Simulation summary

compound  system  method  remark  result
(101)-oriented α-cristobalite SiO2 with a single-silanol surface concentration of 4.9 × 10¹⁴ cm⁻²  Si atom (in C6H14NSi; bonded to N and 2 C, and to O of the surface) of the adsorbed product of the step O-H* + SiMe3(NC4H8) → O-SiMe2(NC4H8)* + CH4, surface concentration Γ = 0.61 nm⁻²  HSE06 ΔSCF on r2SCAN+rVV10 geometries  its lab check passed, but had no case like this; the product may have lower forms  core-level Si 2p3/2 binding energy (from the vacuum level of the adsorbate-free surface, calibrated to one measured line) 107.02 eV; core-level Si 2p3/2 binding-energy shift (relative to the substrate's own line) -1.67 eV
chlorine-passivated Si(100)-2×1 surface with a single Cl on every dimer atom  surface Si atom (bonded to Cl and 2 Si, and to S of the adsorbate; 1.9 Å below the adsorbate-free surface's top heavy atom; one of 2 alike) beside adsorbed atomic S, surface concentration Γ = 0.85 nm⁻²  r2SCAN ΔSCF on r2SCAN+rVV10 geometries  its lab check passed, but had no case like this; a bond of the surface opens  core-level Si 2p3/2 binding energy (from the vacuum level of the adsorbate-free surface, calibrated to one measured line) 106.23 eV; core-level Si 2p3/2 binding-energy shift (relative to the substrate's own line) 1.31 eV; initial-state part of the Si 2p3/2 shift (relative to the substrate's own line) 0.91 eV; final-state (screening) part of the Si 2p3/2 shift (relative to the substrate's own line) 0.40 eV